Calculations on the (0001) facet of Ca4Zn2Al [R-3m] (8.4 Å thick layer) with DFT-LDA (remark: doubtful: it includes the strain energy of another functional's geometry) yield a specific surface energy of 0.51 J/m2. With PET-OMat-S (machine-learned potential), we obtain for the (100) facet of Ir3Cu4Al3 [P2/m] (11.3 Å thick layer) a specific surface energy of 1.73 J/m2. With HSEsol, we obtain for the (110) surface of Mg2AuAg [Fm-3m] (9.2 Å film) (remark: doubtful: it includes the strain energy of another functional's geometry) a specific surface energy of 1.02 J/m2. Calculations on the (110) facet of Fe5Pt2PdNi2 [P4/mmm] (3.7 Å thick layer) with HSE06 hybrid DFT (remark: doubtful: it includes the strain energy of another functional's geometry) yield a specific surface energy of 1.94 J/m2.